Within r2SCAN ΔSCF, the P-O pair (P_S–O_S) in 2H-MoS2 (2H polytype, at the measured lattice, charge -1, atom: Mo with 1 O at 2.06 Å, 4 S at 2.39 to 2.42 Å and 1 P at 2.44 Å, 2.1 Å from the defect) (remark: such values missed their lab check, which had only other elements) is found to have a Mo 3d binding energy shift with respect to the pristine bulk of -0.48 eV, a Mo 3d BE shift due to initial-state effects, relative to the perfect lattice of -0.48 eV and a final-state term of the Mo 3d CLS (referenced to the defect-free bulk) of 0.00 eV.

A Mo atom (bonded to 2 O at 2.10 to 2.28 Å, 1 N at 2.11 Å and 4 Mo at 2.77 to 3.27 Å; bonded to the added N; in the electrode's outer plane) at interstitial N (1.3 Å outside the electrode's outer plane) in a stack of amorphous Al2O3 capacitor with Mo(110) electrodes and 6.2 excess O atoms per nm² was studied in LAK ΔSCF on r2SCAN geometries (remark: atoms' shifts narrowly missed their lab check; one small model of the interface; the stack has a lower, rebuilt form; includes a wider rearrangement of the stack), where its defect-induced shift in the Mo 3d binding energy of the same atom equals 0.47 eV.